Computed values

Q: What does r2SCAN+rVV10 give for a Mo atom (in ClMoO2; bonded to 2 O and Cl, and to 2 O of the surface) of reacted MoO2Cl2 (split into ClMoO2 (on Ga and O) and Cl (on Ga)) on bare β-Ga2O3(010) (coverage 0.73 per nm²) (remark: the surface is metastable, as it has a lower form; other products may be lower)?
A: The minimum bond distance r_min(Mo–O) is 1.67 Å, the Mo-O bond length (max) is 1.76 Å, the Mo–Cl bond length is 2.70 Å, the length of the shortest bond from molybdenum to surface oxygen is 1.80 Å, the length of the longest bond from molybdenum to surface oxygen is 1.99 Å and the vertical distance above the highest heavy atom of the adsorbate-free surface is 1.6 Å.